Compound  Case  Functional  Rh-N distance in the transition state (breaking bond) [Å]  Magnitude of the transition state's imaginary frequency (rigid slab) [cm-1]  Net Bader charge on the adsorbate in the transition state [e]  Zero-point correction to the forward barrier [eV]
the reaction Rh(Me-amd)(CO)2* → Rh(CO)2* + Me-amd* on Rh(111) precovered with 7.6 CO per nm²  1.57 nm² cell, Me-amd: N,N'-dimethylacetamidinate  rev-vdW-DF2  3.33  44  -0.05  -0.05